Simulation summary

HSE12s gives AlCo₂Ge (space group P4/mmm, no. 123) (on the lattice of Co2AlSi) (remark: without LO-TO splitting) a highest zone-center phonon frequency of 376 cm-1.